First-principles data

HSE06+BSE predicts that CaAlTaO₅ in C2/c has an EB of the lowest-lying direct exciton of 0.998 eV, a spectral position of the lowest-energy bright exciton of 5.000 eV and a n_BSE(589 nm) of 2.033.

In experiments on HfO2 (phase not stated), the refractive index is 2.08 (at 600 nm, 298 K). HSE06+BSE gives rutile HfO₂ an EB of the lowest-lying direct exciton of 0.543 eV and a n_BSE(589 nm) of 2.110.

HSE06+BSE gives BaSrS2O8 in R-3 an EB of the lowest-lying direct exciton of 1.119 eV and a n_BSE(589 nm) of 1.701.

HSE06+BSE gives MgLa2TiO6 in C2/m (remark: doubtful) an EB of the lowest-lying direct exciton of 0.759 eV, a spectral position of the lowest-energy bright exciton of 4.461 eV and a n_BSE(589 nm) of 2.279.

HSE06+BSE predicts that Li6PO5Br in F-43m has an EB of the lowest-lying direct exciton of 0.850 eV, a spectral position of the lowest-energy bright exciton of 6.249 eV and a n_BSE(589 nm) of 1.774.

HSE06+BSE predicts that SrThBr6 in R-3 (+2% biaxial strain in the (0001) plane, other dimensions held) (remark: doubtful) has an EB of the lowest-lying direct exciton of 1.696 eV, a spectral position of the lowest-energy bright exciton of 3.960 eV and a n_BSE(589 nm) of 1.940.

HSE06+BSE predicts that BaO₂ in Pa3̄ has an EB of the lowest-lying direct exciton of 2.119 eV and a spectral position of the lowest-energy bright exciton of 2.328 eV.

G0W0+BSE gives HgGaBr₄ in P1̄ an EB of the lowest-lying direct exciton of 0.760 eV, a spectral position of the lowest-energy bright exciton of 3.690 eV and a n_BSE(589 nm) of 2.077.